Ir3Ge7-type Mo3Sb7 was studied in HSE06+D3, where its E_form equals -0.1 eV per atom.
Within LDA, Cs2CrO4 (space group Pnma) is found to have an E_form of -2.3 eV per atom. Experimentally, Cs2CrO4 (Pnma) has a formation enthalpy of -341.57 kcal/mol (298 K).